Computed values

Calculations on InAlP2 in P3m1 (-3% biaxial strain in the (0001) plane) with DFT (PBE) yield a hole mass (harmonic mean over directions) of 0.296 m_e, an energy relative to the unstrained cell of 21.50 meV/atom and a mean in-plane stress, positive in tension of -5.061 GPa. Calculations on ZnTe in F-43m, cubic (-1% (110) biaxial strain) with RPBE yield a hole mass (harmonic mean over directions) of 0.214 m_e. Experimentally, unstrained ZnTe (zincblende, F-43m) has a hole mass of 0.68 m_e (300 K). With vdW-DF2, we obtain for Pb2MgWO6 in Fm-3m (remark: doubtful) a hole mass (harmonic mean over directions) of 1.883 m_e. Calculations on chalcopyrite GaLiTe2 (external pressure of 1 GPa) with DFT (PBEsol) yield a hole mass (harmonic mean over directions) of 0.328 m_e, a shear modulus (Hill average) of 12.34 GPa, a Young's modulus (Hill average) of 33.02 GPa, an elastic constant C11 of 44.83 GPa and an elastic constant C12 of 24.60 GPa. Calculations on ZnBeS2 in P3m1, trigonal with WC yield a hole mass (harmonic mean over directions) of 0.544 m_e. With DFT (PBEsol), we obtain for AgNO3 in R-3c, rhombohedral a hole mass (harmonic mean over directions) of 2.274 m_e, a shear modulus (Hill average) of 9.94 GPa, a Young's modulus (Hill average) of 27.83 GPa, an elastic constant C11 of 72.68 GPa and an elastic constant C12 of 49.56 GPa. Calculations on layered alpha-AlLiO2 (+1.6% biaxial strain parallel to (11-20), zero out-of-plane strain) with DFT (PBE) (remark: doubtful) yield a hole mass (harmonic mean over directions) of 1.732 m_e. Calculations on Al2GaN3 in P-3m1 with DFT (PBEsol) (remark: doubtful) yield a hole mass (harmonic mean over directions) of 1.399 m_e. With RPBE, we obtain for ZnPbS2 in P-4m2, tetragonal (cell parameters taken from CdZnS2) a hole mass (harmonic mean over directions) of 0.482 m_e. With SCAN, we obtain for orthorhombic BaBr2 in Pnma (remark: doubtful) a hole mass (harmonic mean over directions) of 1.156 m_e. With DFT (PBEsol), we obtain for ScAlN2 in R-3m a hole mass (harmonic mean over directions) of 0.471 m_e. Calculations on TaKO3 in Pm-3m, cubic (-2.4% (001) biaxial strain) with SCAN (remark: doubtful) yield a hole mass (harmonic mean over directions) of 1.438 m_e.